Calculated properties

compound, system, theory, remark, result
"hydroxylated monoclinic HfO2(-111), with 2.3 terminal OH and 2.3 bridging OH per nm²", "reaction O-H* + Cu(dmap)2 → O-Cu(dmap)* + Hdmap (first ligand exchange; dmap = 1-dimethylamino-2-propoxo), 1.31 nm² cell", rev-vdW-DF2//r²SCAN+rVV10, not checked against measurements, "ΔE_ads before reaction (negative if bound) -1.74 eV; reaction energy with both reactants and products at infinite separation -0.32 eV; best-site reaction energy including product desorption, from separated reactants to separated products (best of the sites found) -1.09 eV; reaction energy from separated reactants to adsorbed products, before desorption -2.08 eV; desorption energy of the gas-phase product 1.76 eV"
slab of Ge(110) whose top-layer atoms are each capped with one H, "etch step (*Ge)(*GeH)2GeBr + HBr(g) → (*Ge)(*GeH)GeBr2 + *GeH2 (HBr breaking the Ge-Ge chain bond), 1.36 nm² cell", r²SCAN+rVV10, not checked against measurements, energy of adsorption before reaction (negative = favourable) -0.25 eV; E(product) − E(separated reactants) 1.09 eV
β-Si3N4(10-10) with 4.5 NH2 and 4.5 NH per nm², "etch step (*N)2SiF2 + H2O(g) → (*N)SiF2(OH) + *NH (H2O breaking the Si-N back bond; once the site has reacted with 1 HF), 1.32 nm² cell", HSE06-D3(BJ)//r²SCAN+rVV10 with a CCSD(T) cluster correction, not checked against measurements, energy of adsorption before reaction (negative = favourable) -0.66 eV; E(product) − E(separated reactants) -0.34 eV
slab of Si(111) whose top-layer atoms are each capped with one H, "etch step (*Si)3Si(CH3) + HF(g) → (*Si)2SiF(CH3) + *SiH (HF breaking the Si-Si back bond), 1.15 nm² cell", HSE06-D3(BJ)//r²SCAN+rVV10 with a CCSD(T) cluster correction, not checked against measurements, energy of adsorption before reaction (negative = favourable) -0.11 eV; E(product) − E(separated reactants) -0.09 eV
α-cristobalite SiO2(101) surface with a single-silanol density of 4.9 nm⁻², "reaction O-Cr(C5H5)* + H2O → O-Cr(OH)* + CpH (co-reactant's ligand exchange; following O-H* + CrCp2 → O-Cr(C5H5)* + CpH; the grafted Cr is bonded to one O and one OH of the surface), 1.63 nm² cell", ωB97M-V//r²SCAN+rVV10, not checked against measurements, "ΔE_ads before reaction (negative if bound) -0.81 eV; reaction energy with both reactants and products at infinite separation 0.73 eV; reaction energy from separated reactants to adsorbed products, before desorption -0.45 eV; desorption energy of the gas-phase product 1.18 eV"
adsorbate-free α-Al2O3(1-102), "etch step *Al + *OH + HCl(g) → *Al-Cl + H2O(g) (HCl turning OH into H2O; once the site has reacted with 1 HCl), 1.22 nm² cell", HSE06-D3(BJ)//r²SCAN+rVV10, not checked against measurements, energy of adsorption before reaction (negative = favourable) -0.61 eV; E_rxn (non-interacting products minus non-interacting reactants) 0.81 eV; reaction energy from separated reactants to adsorbed products -0.45 eV
clean (110)-oriented InAs surface, "reaction Ga(C2H5)3(g) → Ga(C2H5)2* + C2H5* (dissociative adsorption; Ga(C2H5)2 goes to the As atom and C2H5 to the In atom) at two bonded surface atoms (bare In and bare As), 1.57 nm² cell", RPBE//r²SCAN+rVV10, not checked against measurements, ΔE_ads before reaction (negative if bound) 0.16 eV; energy of the product relative to the separated reactants 0.12 eV
adsorbate-free rutile GeO2(110), "etch step CHF3(g) → CHF2 (on 1 O) + F (on 1 Ge) (CHF3 breaking its C-F bond), 1.07 nm² cell", RPBE//r²SCAN+rVV10, not checked against measurements; sensitive to the slab's thickness, energy of adsorption before reaction (negative = favourable) 0.18 eV; E(product) − E(separated reactants) -0.54 eV